DFT results

We ran r²SCAN+rVV10 on Cr2S3 (chromium(III) sulfide) (space group Immm) and found that its volume is 17.6 Å³/atom. We ran r2SCAN on Cu3TeS2 (space group P3m1) and found that its formation energy is -0.12 eV/atom.